First-principles data

r2SCAN gives interstitial Sb diffusion in RhSi [Pnma, orthorhombic] (c > a > b) a Bader charge of Sb in the lowest-energy configuration of 0.59 e, a local magnetic moment on Sb in the most stable configuration of 0 μ_B, a relaxation volume in the lowest-energy state of 25.3 Å3, a shortest Sb-Rh distance in the lowest-energy state of 2.57 Å and a shortest Sb-Si distance in the lowest-energy state of 2.78 Å.

r2SCAN predicts that brittle cleavage along a (001) sheet of Sb solutes occupying Si lattice sites in MoSi2 [I4/mmm, tetragonal] (C11b structure, Sb sheet of 2.44 nm⁻² or 1 per 4 primitive surface cells, uncharged cell, fracture plane between atomic layers spaced 1.33 Å, Si outermost on each face, relaxed cleaved surface carrying the Sb) has a Sb Bader charge of 0.01 e, a minimum Sb-Mo distance of 2.905 Å and a height of antimony relative to the outermost substrate atom of 0.57 Å.

r2SCAN predicts that substitutional Sb (Sb_Ag) in Ag [Fm-3m, cubic] has a Sb Bader charge of 0.05 e, a magnetic moment on the Sb atom of 0 μ_B, a trace of the relaxation volume tensor of 7.9 Å3 and a minimum Sb-Ag distance of 2.96 Å.

r2SCAN predicts that Sb diffusion via vacancies in AlRu [Pm-3m, cubic] (substitutional on the Al site, paired with V_Al) (remark: a structure wasn't relaxed in its final electronic state; in the lowest pair an atom of Ru has filled the Al vacancy and left its own site empty) has a Bader charge of Sb in the lowest-energy configuration of 0.31 e, a local magnetic moment on Sb in the most stable configuration of 0 μ_B, a relaxation volume in the lowest-energy state of 4.8 Å3, a shortest Sb-Ru distance in the lowest-energy state of 2.59 Å and a shortest Sb-Al distance in the lowest-energy state of 3.00 Å.

r2SCAN on r2SCAN+rVV10 geometries gives a Sb atom (in H2Sb; bonded to 2 H, and to 3 Cu of the surface) of reacted SbH3 (split into H2Sb (on Cu) and H (on Cu)) on bare Cu(111) (coverage 1.14 per nm²) (remark: other products may be lower) a Bader atomic charge q(Sb) in the electronic ground state of 0.54 e, a q_Bader(Sb) with the core hole (hole charge included) of 0.34 e and a change in adsorbate Bader electron population from the ground state to the core-hole state (overestimates electron transfer) of 0.98.